Task: estimate the DFT-PBEsol result for Mg9La16Y2 [C2/m] (close pair).
Answer: DOS within ~0.4 eV of E_F 1.189 states/eV per atom and pair interaction energy (negative = attractive) -0.013 eV

Task: estimate the DFT (r2SCAN) result for antifluorite lithium oxide (311) (18.0 Å thick).
Answer: conduction band minimum below the vacuum level 1.21 eV

Task: estimate the EAM (force field) result for orthorhombic Fe₆CoNi₅Pt₂ [Amm2].
Answer: Hill shear modulus 58.52 GPa, E_Hill 157.8 GPa, largest normal-mode wavenumber at the simulation cell's Brillouin-zone center 323.4 1/cm, VRH Poisson's ratio 0.348, v_L (polycrystal) 4.748 km/s and transverse wave speed c_T in a polycrystalline solid 2.293 km/s

Q: What does DFT-PBEsol give for neutral antisite Zn on the Y sublattice (ZnY) (next to 6 Ga and 1 Zn) in orthorhombic Y₄ZnGa₃ [Pmm2] (32 atoms/cell)?
A: The DOS within ~0.4 eV of E_F is 0.925 states/eV per atom.

Q: What does DFT-PBEsol give for trigonal V₃CrAl₂C₂ (11-20) [P3m1] (5.7 Å thick)?
A: The DOS within ~0.2 eV of E_F is 0.689 states/eV per atom, the spin polarisation in the vicinity of the Fermi level is 14.58 % and the largest on-site spin moment is 1.654 Bohr magnetons.

Task: estimate the DFT (r2SCAN) result for neutral Cu in an interstitial position (Cuᵢ) in cubic MgZnCo₄S₈ [F-43m] (28 atoms/cell) (remark: doubtful).
Answer: total spin magnetic moment of the cell 0.444 Bohr magnetons and largest on-site spin moment 0.270 Bohr magnetons

Q: What does DFT (r2SCAN) give for a neutral Ti-on-Au antisite in TiPtAu [I4mm] (27-atom cell)?
A: The mean outward NN displacement Δr around the defect is -0.021 Å and the largest atomic shift in the host crystal is 0.291 Å.

Task: estimate the r2SCAN+D4 result for Se-site Bi (BiSe) (site 4 of 4) in monoclinic MgCd₂SSe₂ [Cm] (1 out of 12).
Answer: total spin magnetic moment of the cell 1 Bohr magnetons and largest on-site spin moment 0.296 Bohr magnetons

Task: estimate the DFT (LDA) result for L12 TaIr3 [Pm-3m] (remark: doubtful: it includes the strain energy of another functional's geometry).
Answer: heat of formation -0.70 eV/atom

Q: What does optB86b-vdW give for a neutral Al vacancy (VAl) in cubic LiAlSi [F-43m] (48-atom supercell, elemental reference states) (remark: doubtful: it includes the strain energy of another functional's geometry)?
A: The formation energy E_f is 2.73 eV.

Task: estimate the DFT-PBEsol result for a neutral Sc-on-Pb antisite in ScRuPb2O6 [P21/c] (40-atom cell) (remark: not the ground state).
Answer: DOS within ~0.4 eV of E_F 0.297 states/eV per atom, spin polarisation in the vicinity of the Fermi level -19.49 %, total spin magnetic moment of the cell 10.66 Bohr magnetons and largest on-site spin moment 1.409 Bohr magnetons

Q: What does hybrid DFT (HSE06) give for orthorhombic Yb₃Co (100) [Pnma] (7.1 Å thick)?
A: The calculated bandgap energy is 0.00 eV.

Task: estimate the hybrid DFT (HSE06) result for a neutral O vacancy (VO) in orthorhombic Ti₃ZnO [Cmcm] (30 atoms/cell).
Answer: DOS within ~0.4 eV of E_F 0.493 states/eV per atom

Task: estimate the DFT (r2SCAN) result for neutral antisite Nb on the In sublattice (NbIn) in tetragonal Nb₃In [P4/mmm] (32-atom supercell, Nb-rich conditions).
Answer: formation energy E_f 0.26 eV

Q: What does hybrid DFT (HSE06) give for a (11-20) film of TiMoC (about 8 Å thick, with Al for the outermost Ti)?
A: The calculated bandgap energy is 0.00 eV.

Task: estimate the hybrid DFT (HSE06) result for Ga-site Al (AlGa) (next to 6 Ga, 3 Rh, 4 Ru and 1 Sc) in rhombohedral ScRu₂RhGa₄ [R-3m] (1 out of 16) (remark: doubtful: it includes the strain energy of another functional's geometry).
Answer: energy of substitution -0.68 eV

Task: estimate the hybrid DFT (HSE06) result for tetragonal Co₅Pt₄ (110) [I4/mmm] (11.1 Å thick).
Answer: workfunction 4.81 eV

Task: estimate the DFT (r2SCAN) result for a neutral O vacancy (VO) (site 3 of 3) in monoclinic Ag₂P₂O₇ [C2/m] (33 atoms/cell).
Answer: DOS within ~0.4 eV of E_F 0.303 states/eV per atom

Q: What does DFT-PBEsol give for monoclinic Sc₂CoSiGe (010) [C2/m] (3.9 Å thick)?
A: The DOS within ~0.2 eV of E_F is 0.977 states/eV per atom.

Q: What does SOGGA give for tetragonal InGaAl₂N₄ [P-42c]?
A: The calculated widest band gap in the vicinity of the Fermi level is 2.037 eV and the calculated electronic gap between occupied and empty levels is 2.037 eV.

Task: estimate the revTPSS result for a neutral Al-on-P antisite (site 1 of 3) in Ga6Al2P3As5 [Pm] (32-atom cell, from the pure elements) (remark: doubtful: it includes the strain energy of another functional's geometry).
Answer: formation energy E_f 2.68 eV

Task: estimate the MACE-MPA-0 (machine-learned potential) result for rhombohedral KNaBeGeCl₆ [R3].
Answer: atomic volume 29.9 Å³ per atom

Q: What does DFT (LDA) give for tetragonal SrRuAgP (100) [P4/nmm] (4.0 Å thick)?
A: The DOS within ~0.2 eV of E_F is 0.558 states/eV per atom.

Task: estimate the DFT-PBEsol result for monoclinic KTcO₃ (001) [P2₁/m] (6.5 Å thick).
Answer: γ_surf 0.13 J/m2

Q: What does DFT (r2SCAN) give for Ag-site Se (SeAg) in orthorhombic AgCNS (1 out of 8)?
A: The energy of substitution is 1.90 eV.

Q: What does PET-OMat-S (machine-learned potential) give for hexagonal CoNi [P-6m2]?
A: The atomic volume is 10.8 Å³ per atom.

Task: estimate the hybrid DFT (HSE06) result for rhombohedral Sc₄PtNi₂Au (11-20) [R-3m] (4.6 Å thick) (remark: doubtful).
Answer: DOS within ~0.2 eV of E_F 0.686 states/eV per atom

Q: What does DFT-PBEsol give for Si-site Zn (ZnSi) (site 3 of 3) in monoclinic Pd₄GeSi₃ [Pm] (1 out of 12)?
A: The DOS within ~0.4 eV of E_F is 0.256 states/eV per atom.

Q: What does SOGGA give for In substituting for Si in Zr2Ti2GeSi [P4mm] (1 in 4)?
A: The DOS within ~0.4 eV of E_F is 0.866 states/eV per atom.

Task: estimate the DFT (r2SCAN) result for the (100) surface of Ti4MoIr3 [I4/mmm] (8.8 Å film).
Answer: workfunction 4.59 eV

Q: What does r2SCAN+D3(BJ)-ATM give for monoclinic Mg₄Zn₁₂S₄Te₁₁I [Cm] (remark: doubtful)?
A: The largest on-site spin moment is 0.000 Bohr magnetons.

Task: estimate the DFT (r2SCAN) result for a neutral Ti vacancy in Ti3Pd4 [R-3] (28-atom cell).
Answer: mean outward NN displacement Δr around the defect -0.084 Å and largest atomic shift in the host crystal 0.781 Å